Relaxed structures from a DFT study of O on C's site next to O on C's site in SiC (P63mc); 4H polytype

They can include metastable forms, forms that only their symmetry keeps from distorting, and reference structures, such as a clean host or a free molecule. Many lattices were held, and may come from another functional. Learned potentials proposed many of the starting structures, and made any amorphous part.

A supercell with the defect (46 C, 2 O and 48 Si atoms, charge -1, net moment 1 μB), relaxed in r2SCAN:
96
Lattice="9.2337 5.3311 0 -9.2337 5.3311 0 0 5.3311 10.0772" pbc="T T T"
Si 1.74 2.703 0.025
Si -3.065 5.372 0.002
Si 4.069 2.508 0.221
C -1.565 8.007 1.839
C -1.55 2.654 1.888
C -6.171 5.33 1.899
C -3.079 5.333 1.892
C -0.004 5.323 1.878
C 3.081 5.324 1.902
C 6.131 5.289 1.856
C 1.541 7.988 1.887
C 4.615 8.006 1.885
C -0.011 10.658 1.889
C 1.501 2.656 1.958
C -4.65 7.949 2.016
Si -0.011 1.775 2.53
Si -4.625 4.445 2.524
Si -1.542 4.433 2.512
Si 1.537 4.43 2.519
Si 4.598 4.419 2.539
Si -3.091 7.099 2.527
Si -0.008 7.097 2.492
Si 3.087 7.098 2.518
Si 6.144 7.092 2.496
Si -1.549 9.774 2.502
Si 1.53 9.768 2.517
Si -6.204 7.093 2.589
C -1.544 4.433 4.41
C 1.536 4.447 4.425
C -3.072 7.1 4.427
C -0.018 7.102 4.381
C 3.082 7.113 4.421
C 6.147 7.098 4.401
C -4.622 9.774 4.428
C -1.549 9.766 4.404
C 1.533 9.769 4.409
C 4.614 9.776 4.422
C -0.009 12.426 4.426
C -6.173 7.094 4.462
Si -3.08 5.327 5.043
Si -0.006 5.331 5.032
Si 3.075 5.338 5.048
Si -7.703 7.997 5.048
Si -4.623 7.995 5.042
Si -1.541 7.993 5.041
Si 1.525 7.991 5.016
Si 7.693 7.984 5.021
Si -3.086 10.66 5.041
Si -0.005 10.654 5.04
Si 4.617 8.007 5.061
Si 3.069 10.649 5.065
C -0.01 5.332 6.92
C -4.613 8.013 6.92
C -1.54 7.999 6.929
C 1.501 7.977 6.866
C -6.153 10.683 6.933
C -3.079 10.672 6.93
C 0.006 10.656 6.925
C 3.076 10.663 6.933
C 6.152 10.661 6.947
C -1.518 13.319 6.912
C 1.546 13.336 6.93
C 4.638 8.022 6.976
Si 6.21 8.886 7.497
Si -1.53 11.544 7.546
Si -1.54 6.227 7.573
Si 1.526 6.234 7.559
Si -6.149 8.905 7.559
Si -3.072 8.897 7.562
Si 0.012 8.874 7.567
Si 3.001 8.863 7.601
Si -4.617 11.577 7.58
Si 1.547 11.554 7.563
Si 4.599 11.578 7.562
Si 0.023 14.225 7.552
O 6.631 8.984 9.232
C 1.515 6.227 9.438
C -1.524 11.577 9.441
C 1.563 11.552 9.444
C 4.609 11.682 9.425
C -1.582 6.197 9.463
C -6.138 8.918 9.452
C -3.041 8.931 9.456
C 0.053 8.868 9.453
C -4.607 11.583 9.461
C 0.071 14.223 9.451
O 4.49 9.397 9.864
Si 6.027 10.628 10.044
Si -1.413 13.319 10.043
Si -0.004 5.352 10.071
Si -1.511 7.99 10.071
Si -4.593 8.062 10.068
Si 0.043 10.639 10.063
Si 3.129 10.597 10.064
Si -6.185 10.686 10.073
Si 1.593 13.322 10.071

A supercell with the defect (46 C, 2 O and 48 Si atoms, charge -1, net moment 1 μB), relaxed in HSE06:
96
Lattice="9.2337 5.3311 0 -9.2337 5.3311 0 0 5.3311 10.0772" pbc="T T T"
Si 1.735 2.702 0.029
Si -3.066 5.373 0.002
Si 4.065 2.513 0.222
C -1.566 8.007 1.838
C -1.551 2.654 1.888
C -6.171 5.331 1.898
C -3.079 5.333 1.892
C -0.004 5.322 1.878
C 3.081 5.325 1.902
C 6.132 5.289 1.856
C 1.541 7.988 1.887
C 4.615 8.006 1.884
C -0.011 10.658 1.889
C 1.499 2.654 1.96
C -4.652 7.948 2.017
Si -0.013 1.773 2.531
Si -4.626 4.445 2.524
Si -1.542 4.433 2.511
Si 1.537 4.43 2.518
Si 4.597 4.418 2.538
Si -3.091 7.099 2.527
Si -0.008 7.097 2.491
Si 3.087 7.098 2.518
Si 6.143 7.091 2.495
Si -1.549 9.773 2.503
Si 1.53 9.768 2.516
Si -6.206 7.092 2.591
C -1.544 4.433 4.41
C 1.536 4.447 4.424
C -3.071 7.1 4.427
C -0.018 7.101 4.379
C 3.083 7.113 4.42
C 6.147 7.098 4.401
C -4.622 9.774 4.428
C -1.549 9.766 4.405
C 1.533 9.769 4.408
C 4.614 9.776 4.422
C -0.01 12.426 4.427
C -6.173 7.093 4.464
Si -3.08 5.327 5.042
Si -0.006 5.331 5.031
Si 3.075 5.338 5.047
Si -7.704 7.997 5.047
Si -4.623 7.995 5.041
Si -1.54 7.993 5.041
Si 1.525 7.99 5.013
Si 7.692 7.983 5.021
Si -3.086 10.66 5.041
Si -0.005 10.653 5.04
Si 4.617 8.007 5.061
Si 3.069 10.648 5.065
C -0.01 5.332 6.92
C -4.612 8.013 6.92
C -1.539 8 6.93
C 1.502 7.976 6.863
C -6.153 10.683 6.933
C -3.079 10.673 6.931
C 0.006 10.655 6.926
C 3.077 10.661 6.933
C 6.152 10.662 6.947
C -1.518 13.319 6.913
C 1.547 13.335 6.93
C 4.639 8.023 6.975
Si 6.21 8.887 7.498
Si -1.529 11.543 7.546
Si -1.539 6.227 7.573
Si 1.527 6.236 7.558
Si -6.149 8.905 7.558
Si -3.072 8.897 7.562
Si 0.014 8.873 7.566
Si 3 8.862 7.603
Si -4.619 11.578 7.58
Si 1.548 11.553 7.563
Si 4.598 11.577 7.561
Si 0.024 14.225 7.552
O 6.631 8.988 9.232
C 1.516 6.23 9.439
C -1.523 11.577 9.441
C 1.566 11.55 9.444
C 4.609 11.681 9.425
C -1.583 6.196 9.463
C -6.137 8.918 9.452
C -3.04 8.931 9.456
C 0.056 8.867 9.453
C -4.609 11.585 9.462
C 0.072 14.224 9.45
O 4.489 9.4 9.868
Si 6.028 10.626 10.042
Si -1.413 13.321 10.041
Si -0.004 5.352 10.07
Si -1.51 7.99 10.07
Si -4.593 8.062 10.068
Si 0.045 10.638 10.063
Si 3.132 10.598 10.066
Si -6.185 10.686 10.072
Si 1.594 13.321 10.07

A supercell with the defect (46 C, 2 O and 48 Si atoms, charge -1, net moment 1 μB), relaxed in PBEsol:
96
Lattice="9.2337 5.3311 0 -9.2337 5.3311 0 0 5.3311 10.0772" pbc="T T T"
Si 1.718 2.69 0.022
Si -3.063 5.376 0.003
Si 4.057 2.502 0.22
C -1.564 8.006 1.844
C -1.552 2.655 1.889
C -6.17 5.331 1.898
C -3.08 5.334 1.893
C -0.005 5.322 1.878
C 3.081 5.323 1.892
C 6.132 5.29 1.851
C 1.541 7.987 1.889
C 4.615 8.009 1.886
C -0.01 10.657 1.89
C 1.498 2.655 1.952
C -4.648 7.956 2.01
Si -0.015 1.773 2.533
Si -4.626 4.447 2.527
Si -1.543 4.433 2.513
Si 1.536 4.43 2.516
Si 4.601 4.422 2.535
Si -3.088 7.102 2.528
Si -0.009 7.096 2.492
Si 3.088 7.1 2.519
Si 6.142 7.09 2.496
Si -1.549 9.773 2.504
Si 1.531 9.769 2.519
Si -6.206 7.093 2.586
C -1.545 4.432 4.411
C 1.537 4.446 4.421
C -3.072 7.1 4.427
C -0.019 7.1 4.38
C 3.082 7.112 4.419
C 6.144 7.098 4.402
C -4.623 9.774 4.425
C -1.549 9.766 4.404
C 1.533 9.768 4.411
C 4.614 9.777 4.424
C -0.011 12.426 4.428
C -6.173 7.092 4.463
Si -3.08 5.325 5.045
Si -0.006 5.329 5.03
Si 3.074 5.336 5.045
Si -7.705 7.996 5.046
Si -4.624 7.995 5.039
Si -1.54 7.993 5.041
Si 1.524 7.989 5.013
Si 7.688 7.984 5.024
Si -3.086 10.66 5.04
Si -0.006 10.653 5.041
Si 4.614 8.009 5.065
Si 3.07 10.645 5.069
C -0.01 5.33 6.919
C -4.614 8.014 6.919
C -1.541 7.999 6.929
C 1.499 7.974 6.865
C -6.154 10.681 6.932
C -3.081 10.673 6.93
C 0.005 10.654 6.927
C 3.079 10.656 6.943
C -1.522 13.317 6.917
C 1.545 13.333 6.93
C 4.627 8.024 6.979
C 6.152 10.663 6.95
Si 6.2 8.885 7.497
Si -1.531 11.544 7.547
Si -1.537 6.228 7.573
Si 1.526 6.232 7.557
Si -6.15 8.903 7.558
Si -3.073 8.897 7.562
Si 0.011 8.872 7.566
Si 2.995 8.855 7.605
Si -4.62 11.577 7.578
Si 1.547 11.552 7.561
Si 4.602 11.58 7.562
Si 0.02 14.222 7.553
O 6.624 8.994 9.248
C 1.516 6.226 9.437
C 1.574 11.54 9.445
C -1.519 11.577 9.443
C 4.623 11.693 9.428
C -1.573 6.201 9.464
C -6.135 8.92 9.452
C -3.034 8.936 9.456
C 0.057 8.865 9.454
C -4.606 11.585 9.458
C 0.078 14.22 9.451
O 4.452 9.4 9.816
Si 6.051 10.64 10.038
Si -0.002 5.349 10.073
Si -1.509 7.992 10.072
Si -4.585 8.074 10.072
Si 0.044 10.637 10.066
Si 3.148 10.627 10.064
Si -6.182 10.688 10.075
Si -1.409 13.318 10.051
Si 1.599 13.32 10.073

A supercell with the defect (46 C, 2 O and 48 Si atoms, charge -1, net moment 1 μB), relaxed in RPBE:
96
Lattice="9.2337 5.3311 0 -9.2337 5.3311 0 0 5.3311 10.0772" pbc="T T T"
Si 1.729 2.703 0.015
Si -3.062 5.374 0.003
Si 4.056 2.497 0.22
C -1.563 8.006 1.844
C -1.551 2.655 1.889
C -6.17 5.331 1.898
C -3.079 5.334 1.893
C -0.004 5.322 1.878
C 3.081 5.324 1.895
C 6.133 5.291 1.853
C 1.542 7.988 1.889
C 4.615 8.009 1.887
C -0.01 10.658 1.889
C 1.499 2.657 1.951
C -4.645 7.954 2.011
Si -0.013 1.774 2.531
Si -4.625 4.447 2.527
Si -1.542 4.433 2.513
Si 1.537 4.43 2.516
Si 4.6 4.421 2.536
Si -3.087 7.1 2.528
Si -0.007 7.097 2.493
Si 3.089 7.1 2.519
Si 6.143 7.092 2.497
Si -1.548 9.774 2.504
Si 1.532 9.769 2.518
Si -6.205 7.094 2.585
C -1.544 4.433 4.411
C 1.537 4.446 4.421
C -3.072 7.1 4.426
C -0.018 7.1 4.38
C 3.082 7.112 4.42
C 6.144 7.098 4.403
C -4.622 9.774 4.425
C -1.549 9.766 4.404
C 1.533 9.769 4.41
C 4.614 9.777 4.424
C -0.01 12.426 4.426
C -6.173 7.091 4.462
Si -3.08 5.326 5.045
Si -0.006 5.33 5.031
Si 3.074 5.337 5.045
Si -7.704 7.996 5.045
Si -4.624 7.995 5.039
Si -1.54 7.993 5.04
Si 1.525 7.99 5.013
Si 7.69 7.984 5.023
Si -3.086 10.66 5.04
Si -0.006 10.653 5.04
Si 4.614 8.009 5.066
Si 3.069 10.645 5.07
C -0.011 5.33 6.919
C -4.614 8.013 6.919
C -1.541 8 6.929
C 1.499 7.975 6.864
C -6.154 10.681 6.932
C -3.081 10.672 6.93
C 0.005 10.654 6.926
C 3.077 10.654 6.945
C 6.151 10.663 6.95
C -1.521 13.317 6.915
C 1.545 13.333 6.93
C 4.627 8.024 6.982
Si 6.201 8.885 7.496
Si -1.531 11.543 7.547
Si -1.538 6.228 7.572
Si 1.526 6.233 7.558
Si -6.15 8.904 7.558
Si -3.073 8.897 7.562
Si 0.01 8.873 7.567
Si 2.991 8.854 7.618
Si -4.62 11.576 7.579
Si 1.546 11.552 7.562
Si 4.6 11.579 7.564
Si 0.021 14.223 7.553
O 6.628 8.988 9.247
C 1.515 6.23 9.437
C 1.569 11.545 9.444
C -1.519 11.575 9.442
C 4.615 11.691 9.43
C -1.574 6.202 9.463
C -6.136 8.921 9.452
C -3.035 8.934 9.456
C 0.056 8.866 9.453
C -4.603 11.583 9.459
C 0.079 14.222 9.451
O 4.458 9.394 9.817
Si 6.048 10.647 10.041
Si -0.001 5.351 10.072
Si -1.508 7.994 10.071
Si -4.588 8.072 10.072
Si 0.044 10.637 10.065
Si 3.134 10.612 10.063
Si -6.183 10.691 10.073
Si -1.404 13.315 10.051
Si 1.599 13.321 10.073
